Relaxed structures from a DFT study of the reaction O-AlMeCl* + H2O2 → O-AlCl(OMe)* + H2O (oxidant's insertion; following O-H* + AlMe2Cl → O-AlMeCl* + CH4; the grafted Al is bonded to one O and two OH of the surface) on hydroxylated α-Al2O3(0001), with 15.3 bridging OH per nm²

They can include metastable forms, forms that only their symmetry keeps from distorting, and reference structures, such as a clean host or a free molecule. Many lattices were held, and may come from another functional. Learned potentials proposed many of the starting structures, and made any amorphous part.

A slab (50 Al, 1 C, 1 Cl, 23 H and 85 O atoms), relaxed in r2SCAN+rVV10 with the first 35 atoms held:
160
Lattice="12.5758 0 0 -6.2879 10.891 0 0 0 22.5" pbc="T T F"
Al 0.001 0 6
Al 8.085 1.556 6
Al 3.594 3.112 6
Al -0.897 4.668 6
Al 7.187 6.224 6
Al 2.696 7.78 6
Al -1.796 9.335 6
O 11.002 0.59 6.137
O 1.299 1.069 6.137
O 3.871 1.453 6.137
O 6.511 2.146 6.137
O 9.383 2.625 6.137
O -0.621 3.009 6.137
O 2.019 3.702 6.137
O 4.892 4.181 6.137
O 7.464 4.565 6.137
O -2.472 5.258 6.137
O 0.401 5.737 6.137
O 2.972 6.121 6.137
O 5.612 6.814 6.137
O -4.091 7.293 6.137
O -1.519 7.677 6.137
O 1.121 8.369 6.137
O 3.994 8.848 6.137
O 6.565 9.233 6.137
O -3.37 9.925 6.137
O -0.498 10.404 6.137
O 2.074 10.788 6.137
Al 5.39 1.038 7.002
Al 0.899 2.594 7.002
Al 8.984 4.149 7.002
Al 4.492 5.705 7.002
Al 0.001 7.261 7.002
Al -4.49 8.817 7.002
Al 3.594 10.373 7.002
Al 2.695 0.52 7.278
Al 10.781 2.076 7.281
Al 6.287 3.63 7.277
Al 1.796 5.185 7.28
Al -2.692 6.742 7.28
Al 5.39 8.301 7.277
Al 0.897 9.854 7.277
O 4.276 0.062 8.277
O 6.789 0.555 8.271
O 9.599 0.933 8.277
O -0.216 1.625 8.279
O 2.295 2.116 8.274
O 5.106 2.487 8.272
O 7.867 3.183 8.284
O 10.379 3.673 8.279
O 0.615 4.044 8.278
O 3.378 4.736 8.277
O 5.89 5.232 8.278
O 8.696 5.598 8.284
O -1.114 6.288 8.281
O 1.398 6.78 8.273
O 4.21 7.157 8.278
O 6.967 7.847 8.283
O -3.095 8.336 8.277
O -0.283 8.708 8.274
O 2.484 9.403 8.278
O 4.992 9.896 8.279
O -4.773 10.268 8.275
Al 0.005 0.006 9.15
Al 8.086 1.549 9.147
Al 7.184 6.227 9.145
Al 2.692 7.777 9.136
Al 3.591 3.108 9.152
Al -0.894 4.666 9.158
Al -1.791 9.329 9.152
Al 5.379 1.027 9.6
Al 0.899 2.601 9.614
Al 8.98 4.153 9.611
Al 4.478 5.706 9.603
Al -0.001 7.254 9.612
Al -4.485 8.824 9.603
Al 3.594 10.376 9.61
O 3.866 1.677 10.449
O 6.7 2.018 10.439
O 4.714 4.079 10.441
O 1.308 8.267 10.443
O 8.365 0.123 10.46
O 11.186 0.48 10.469
O 1.112 0.967 10.463
O 9.192 2.523 10.464
O -0.624 3.236 10.464
O 2.207 3.594 10.464
O 7.437 4.798 10.482
O -2.293 5.148 10.467
O 0.219 5.63 10.474
O 2.97 6.351 10.459
O 5.782 6.702 10.488
O 8.296 7.185 10.458
O -1.521 7.899 10.458
O 3.817 8.738 10.471
O 6.57 9.466 10.451
O -3.183 9.813 10.463
O -0.682 10.294 10.458
Al 6.272 3.587 11.319
Al 2.702 0.52 11.391
Al 10.779 2.081 11.393
Al 1.816 5.177 11.441
Al -2.687 6.742 11.391
Al 5.413 8.322 11.359
Al 0.904 9.856 11.386
Al -0.02 0.033 11.721
Al 8.061 1.587 11.721
Al 3.564 3.139 11.726
Al -0.913 4.691 11.726
Al 7.176 6.27 11.71
Al 2.653 7.787 11.679
Al -1.812 9.356 11.721
O 5.132 2.681 12.516
O 6.939 0.45 12.592
H 4.822 0.603 12.647
O 9.596 1.114 12.568
O -0.431 1.544 12.628
O 2.451 1.989 12.601
O 7.632 3.146 12.579
O -2.057 3.564 12.596
H 8.402 3.744 12.6
O 0.612 4.213 12.588
O 3.202 4.654 12.594
O 8.687 5.768 12.568
O -1.328 6.211 12.625
O 1.558 6.679 12.604
O 4.235 7.304 12.627
O 6.771 7.79 12.602
O -2.945 8.223 12.597
H 7.522 8.411 12.635
O -0.266 8.882 12.553
O 2.292 9.306 12.606
O 5.14 9.766 12.601
H 3.026 9.944 12.63
O -4.772 10.433 12.564
O -2.216 10.874 12.617
H 0.317 2.166 12.667
O 5.99 5.224 12.734
H -0.57 6.823 12.651
H -1.7 3.301 13.449
H 6.48 4.754 13.434
H 4.135 7.828 13.443
H -2.584 7.952 13.445
H 5.551 9.489 13.426
H 7.27 0.202 13.459
H 9.773 1.336 13.483
H 2.82 1.752 13.457
H 5.288 2.876 13.454
H 0.79 4.489 13.489
H 8.848 5.998 13.485
H 1.93 6.568 13.501
H -0.08 9.081 13.471
H -4.598 10.695 13.47
Al 4.292 5.568 13.582
O 3.374 6.557 14.748
Cl 5.113 4.158 15.217
C 2.992 6.302 16.079
H 2.523 5.315 16.192
H 2.272 7.066 16.396
H 3.85 6.332 16.759
